Compound	Space group	Case	Functional	Work function Φ [eV]
(101) Ca₄La₂As₃O₂ surface	I4/mmm	thickness t = 13.3 Å	DFT-HSE06	2.3